First-principles data

When the AlxGa1−xAs (x = 0.4375)–MgS1−xSex (x = 0.4375) heterointerface, strained to Ge (110) is calculated with HSE06+SOC, the valence-band offset (Al0.4375Ga0.5625As minus MgS0.5625Se0.4375) is 2.01 eV, the computed bandgap of Al0.4375Ga0.5625As is 1.92 eV and the computed bandgap of MgS0.5625Se0.4375 is 3.89 eV.
We ran r2SCAN+rVV10 on an I4/mcm CuAl2(110)/P21/c Co2Al9(101) stack and found that its interface separation energy is 2.68 J m⁻², its minimum atom–atom distance between film and substrate is 2.30 Å and its contact potential is 0.279 eV.
We ran r2SCAN+rVV10 on a Fm-3m Pd(110)/P4/nmm WO3(001) stack, fit 2 and found that its minimum atom–atom distance between film and substrate is 2.15 Å and its interface dipole is -1.54 eV.
When a P-3m1 La2O2Se(0001)/R-3m RbTmO2(0001) stack is calculated with r2SCAN+rVV10, the interface separation energy is 0.184 J m⁻², the minimum atom–atom distance between film and substrate is 3.43 Å and the interface dipole is 0.517 eV.
We ran r2SCAN+rVV10 on a Pb(001) coating on AlF3(11−20) and found that its interlayer distance at the interface is 2.79 Å.
We ran r2SCAN+rVV10 on an Im-3m Nb(111)/P63/mmc Sc2O2S(0001) stack and found that its minimum atom–atom distance between film and substrate is 2.03 Å and its interface dipole is 0.535 eV.
When orthorhombic GaIn2TlSe4 in I222 is calculated with an estimate of the branch point (r2SCAN), the charge neutrality level above the VBM is 0.30 eV.
When tetragonal Al5Rh4Ta in P4/mmm is calculated with r2SCAN+rVV10, the work of adhesion to Cu(001) (r2SCAN+rVV10) is 3.36 J m⁻².
When a Fm-3m TbN(100)/I-4 Cu2ZnSnS4(001) stack is calculated with r2SCAN+rVV10, the minimum atom–atom distance between film and substrate is 1.98 Å.
When a P4/mmm TaRu(111)/Fm-3m KF(100) stack is calculated with r2SCAN+rVV10, the minimum atom–atom distance between film and substrate is 2.14 Å and the interface dipole is 3.75 eV.
We ran r2SCAN+rVV10 with HSE06 band edges on the F-43m ZnTe(100)/I4/mmm BaO2(001) heterointerface and found that its valence-band offset (ZnTe minus BaO2) is 1.95 eV and its conduction-band offset (ZnTe minus BaO2) is 0.123 eV.
When Zr3Te in I-4 (partner: Mg(0001), face: (1 1 0)) is calculated with DFT-PBEsol, the PBEsol work of adhesion W_ad of the interface with Mg(0001) is 1.69 J m⁻², the wetting ratio W_ad/2γ with Mg(0001) (PBEsol) is 1.34 and the γ_int with Mg(0001) (PBEsol) is 0.36 J m⁻².
We ran r2SCAN+rVV10 with HSE06 band edges on the R-3m MgAl2Se4(0001)/R-3m RbTbSe2(10-14) heterointerface (remark: 4f levels left out) and found that its valence-band offset (MgAl2Se4 minus RbTbSe2) is -0.546 eV and its conduction-band offset (MgAl2Se4 minus RbTbSe2) is -1.13 eV.
When the interface between Ir3Mg and HfO2 is calculated with DFT-r2SCAN (remark: a learned potential made the glass; this method failed a lab check: effective work function on HfO₂), the effective workfunction Φ_eff is 4.10 eV.
When monolayer PtSe2 on HfTe2 is calculated with r2SCAN+rVV10, the rigid work of separation is 0.250 J m⁻², the equilibrium interlayer distance d_eq is 3.53 Å, the contact work function is 4.88 eV and the vacuum level with the sheet relative to that without it is 0.0485 eV.
We ran r2SCAN+rVV10 on a F-43m BeSe(110)/Fm-3m CaS(100) stack and found that its interface separation energy is 0.296 J m⁻², its minimum atom–atom distance between film and substrate is 2.12 Å and its interface dipole is 1.07 eV.
We ran DFT-r2SCAN on the interface between Pt3Ta and SiO2 (remark: a learned potential made the glass) and found that its effective workfunction Φ_eff is 4.77 eV, its work function Φ of the detached electrode is 4.92 eV and its unrelaxed work of adhesion is 0.660 J m⁻².
When Fm-3m Au(110)/P21/m HfS3(001) is calculated with r2SCAN+rVV10 with HSE06 band edges (remark: this method failed a lab check: a barrier's change between two metals on one substrate), the n-type Schottky barrier is 0.0830 eV and the p-type Schottky barrier is 1.85 eV.
When a P-4m2 CdZnTe2(100) [zincblende (110)]/Fmmm Cs2P3(111) stack is calculated with r2SCAN+rVV10, the interface separation energy is 0.394 J m⁻², the minimum atom–atom distance between film and substrate is 2.67 Å and the interface dipole is 2.06 eV.
When Fd-3m LuRh2(110) on C2/c Ta6S(100) is calculated with r2SCAN+rVV10, the interface separation energy is 4.51 J m⁻², the minimum atom–atom distance between film and substrate is 2.35 Å and the contact potential is 0.223 eV.
We ran HSE06+SOC on the GaSb–In0.9375Al0.0625As0.875Sb0.125 heterointerface, strained to GaSb (001) and found that its conduction-band offset (In0.9375Al0.0625As0.875Sb0.125 minus GaSb) is -0.792 eV, its valence-band offset (GaSb minus In0.9375Al0.0625As0.875Sb0.125) is 0.453 eV, its computed bandgap of GaSb is 0.589 eV and its computed bandgap of In0.9375Al0.0625As0.875Sb0.125 is 0.250 eV.
When a Pm-3m TaIr3(110)/R-3m Bi2Te3(0001) stack is calculated with r2SCAN+rVV10, the minimum atom–atom distance between film and substrate is 2.66 Å and the interface dipole is -0.0689 eV.
When the R-3 NaBiO3(0001)/P63/mmc MoSe2(0001) heterointerface is calculated with r2SCAN+rVV10 with HSE06 band edges, the valence-band offset (NaBiO3 minus MoSe2) is -2.25 eV and the conduction-band offset (NaBiO3 minus MoSe2) is -1.02 eV.
We ran DFT-HSE06 on monoclinic SnTi3O8 in P2 and found that its computed minimum direct band gap is 4.17 eV and its computed fundamental gap including spin–orbit effects is 4.01 eV.